a-(TiO2)0.851(Nb2O5)0.115(Ta2O5)0.034 by r²SCAN+rVV10 (remark: a learned potential made the glass) → Cahill-Pohl lower limit to the thermal conductivity at room temperature 1.1 W m⁻¹ K⁻¹, Cahill–Pohl κ_min(T → ∞) 1.3 W m⁻¹ K⁻¹, longitudinal wave velocity 5.95 km s⁻¹, transverse sound speed cT 3.21 km s⁻¹
amorphous As50Ge20Te30 by r²SCAN+rVV10 (remark: a learned potential made the glass) → harmonic vibrational heat capacity per unit mass at 500 K 0.272 kJ/(kg K), harmonic vibrational heat capacity per unit mass at 600 K 0.273 kJ/(kg K)
amorphous Hf64La36 oxynitride with 28% N by r²SCAN+rVV10 (remark: a learned potential made the glass; this method failed its lab check; its conductivities tend to be low) → κAF(100 K) 0.404 W m⁻¹ K⁻¹, κAF(150 K) 0.533 W m⁻¹ K⁻¹, κAF(200 K) 0.627 W m⁻¹ K⁻¹, κAF(250 K) 0.694 W m⁻¹ K⁻¹, κAF(400 K) 0.798 W m⁻¹ K⁻¹, κAF(500 K) 0.830 W m⁻¹ K⁻¹
a-Ge7As7Sb23Te63 (at.%) by r²SCAN+rVV10 (remark: a learned potential made the glass; its conductivities tend to be high) → Cahill-Pohl lower limit to the thermal conductivity at room temperature 0.24 W m⁻¹ K⁻¹, Cahill–Pohl κ_min(T → ∞) 0.25 W m⁻¹ K⁻¹, longitudinal wave velocity 2.27 km s⁻¹, transverse sound speed cT 1.20 km s⁻¹
a-(HfO2)0.628(Bi2O3)0.163(SiO2)0.209 by r²SCAN+rVV10 (remark: a learned potential made the glass) → Cahill-Pohl lower limit to the thermal conductivity at room temperature 0.76 W m⁻¹ K⁻¹, Cahill–Pohl κ_min(T → ∞) 0.81 W m⁻¹ K⁻¹, longitudinal wave velocity 4.05 km s⁻¹, transverse sound speed cT 2.16 km s⁻¹
a-(Ta2O5)0.613(TiO2)0.226(SiO2)0.161 by r²SCAN+rVV10 (remark: a learned potential made the glass) → harmonic vibrational heat capacity per unit mass at 100 K 0.139 kJ/(kg K), harmonic vibrational heat capacity per unit mass at 150 K 0.206 kJ/(kg K), harmonic vibrational heat capacity per unit mass at 200 K 0.259 kJ/(kg K), harmonic vibrational heat capacity per unit mass at 250 K 0.299 kJ/(kg K), harmonic vibrational heat capacity per unit mass at room temperature 0.329 kJ/(kg K), harmonic vibrational heat capacity per unit mass at 400 K 0.371 kJ/(kg K)
a-Ge10Sb35Se55 (at.%) by r²SCAN+rVV10 (remark: a learned potential made the glass) → mass density (ρ) 5.111 g/cm3, elastic modulus 21.266 GPa, average coordination number 2.623, mean bond length 2.607 Å, E_form -0.157 eV atom⁻¹
a-(SiO2)0.726(Al2O3)0.242(B2O3)0.032 by r²SCAN+rVV10 (remark: a learned potential made the glass) → harmonic vibrational heat capacity per unit mass at 100 K 0.268 kJ/(kg K), harmonic vibrational heat capacity per unit mass at 150 K 0.425 kJ/(kg K), harmonic vibrational heat capacity per unit mass at 200 K 0.558 kJ/(kg K), harmonic vibrational heat capacity per unit mass at 250 K 0.670 kJ/(kg K), harmonic vibrational heat capacity per unit mass at room temperature 0.762 kJ/(kg K), harmonic vibrational heat capacity per unit mass at 400 K 0.901 kJ/(kg K)
a-(HfO2)0.57(MgO)0.43 by r²SCAN+rVV10 (remark: a learned potential made the glass; this method failed its lab check; its conductivities tend to be low) → κAF(100 K) 0.400 W m⁻¹ K⁻¹, κAF(150 K) 0.576 W m⁻¹ K⁻¹, κAF(200 K) 0.710 W m⁻¹ K⁻¹, κAF(250 K) 0.805 W m⁻¹ K⁻¹, κAF(400 K) 0.955 W m⁻¹ K⁻¹, κAF(500 K) 1.00 W m⁻¹ K⁻¹
a-Zr50N40Ir10 by r²SCAN (remark: a learned potential made the glass; this method failed its lab check) → total thermal conductivity k (100 K) 1.01 W m⁻¹ K⁻¹, total thermal conductivity k (150 K) 1.42 W m⁻¹ K⁻¹, total thermal conductivity k (200 K) 1.79 W m⁻¹ K⁻¹, total thermal conductivity k (250 K) 2.13 W m⁻¹ K⁻¹, total thermal conductivity k (400 K) 3.15 W m⁻¹ K⁻¹, total thermal conductivity k (500 K) 3.83 W m⁻¹ K⁻¹
amorphous Ge30As7S35Te28 by r²SCAN+rVV10 (remark: a learned potential made the glass; this method failed its lab check; its conductivities tend to be low) → thermal conductivity at room temperature from Allen-Feldman theory 0.150 W m⁻¹ K⁻¹, 300 K thermal diffusivity 0.117 mm²/s
amorphous In2O3, Pt on In's site, mean over sites by HSE06 (remark: this method missed its lab check; a learned potential made the glass; only 2 of 6 sites gave a value) → vertical charge transition level above the VBM, charge -2 to -1 2.15 eV, -2 → -1 charge transition level below the conduction band bottom, atoms fixed in the relaxed structure of charge state -2 0.00 eV, vertical charge transition level above the VBM, charge -3 to -2 1.63 eV, -3 → -2 charge transition level below the conduction band bottom, atoms fixed in the relaxed structure of charge state -3 0.52 eV
a-Si0.65Al0.18B0.17O0.498N0.885 by r²SCAN (remark: a learned potential made the glass) → static dielectric constant 7.366
a-Al0.61Si0.21La0.18O0.803N0.535 by r²SCAN+rVV10 (remark: a learned potential made the glass) → harmonic vibrational heat capacity per unit mass at 500 K 0.719 kJ/(kg K), harmonic vibrational heat capacity per unit mass at 600 K 0.757 kJ/(kg K)
amorphous Ge36In5Se59 by r²SCAN (remark: a learned potential made the glass) → static dielectric constant 13.694
a-(Al2O3)0.532(La2O3)0.303(SiO2)0.165 by r²SCAN (remark: a learned potential made the glass) → calculated band gap Eg including band-tail states 4.234 eV